{"formula": "tetragonal NaTaO3", "sg": "P4/mbm, No. 127", "case": "(110) facet", "xc": "r²SCAN", "adsorption energy E_ads of CO on a surface metal or metalloid cation [eV]": -0.42}
{"formula": "CaV2O4", "sg": "P21/c", "case": "(010) surface", "xc": "r2SCAN+U", "adsorption energy E_ads of CO on a surface metal or metalloid cation [eV]": -1.05}
{"formula": "triclinic TiV2O4", "sg": "P-1, No. 2", "case": "(11-2) facet, on: cation, u: V 2.5", "xc": "r2SCAN+U with 2.5 eV on V", "adsorption energy E_ads of CO on a surface metal or metalloid cation [eV]": -0.90, "adsorption energy E_ads of H2O on a surface metal or metalloid cation [eV]": -0.78, "relative energy of adsorption ΔE_ad(CO) − ΔE_ad(H2O) at a surface metal or metalloid ion [eV]": -0.12}
{"formula": "orthorhombic CaZrO3", "case": "(001) facet", "xc": "r²SCAN", "adsorption energy E_ads of CO on a surface metal or metalloid cation [eV]": -0.37}
{"formula": "rhombohedral CaVO2", "sg": "R-3m, No. 166", "case": "(10-14) facet, on: cation, u: V 3", "xc": "r2SCAN+U with 3 eV on V", "adsorption energy E_ads of CO on a surface metal or metalloid cation [eV]": -0.77}
{"formula": "Ba3Ti2O7", "sg": "Fmm2", "case": "(010) surface", "xc": "r²SCAN", "adsorption energy E_ads of CO on a surface metal or metalloid cation [eV]": -0.08}
{"formula": "monoclinic NiSiO3", "sg": "C2/c, No. 15", "case": "(110) facet", "xc": "r2SCAN+U", "adsorption energy E_ads of CO on a surface metal or metalloid cation [eV]": -0.63}
{"formula": "ferroelectric LiTaO3", "sg": "R3c, No. 161", "case": "(10-10) facet", "xc": "r²SCAN", "adsorption energy E_ads of CO on a surface metal or metalloid cation [eV]": -0.52}
{"formula": "monoclinic Ca2HoTaO6", "sg": "P21/c, No. 14", "case": "(001) facet, on: cation", "xc": "r²SCAN", "adsorption energy E_ads of CO on a surface metal or metalloid cation [eV]": -0.44}
{"formula": "monoclinic Ba2VO4", "sg": "P21/c, No. 14", "case": "(011) facet, on: cation", "xc": "r2SCAN+U", "adsorption energy E_ads of CO on a surface metal or metalloid cation [eV]": -1.18}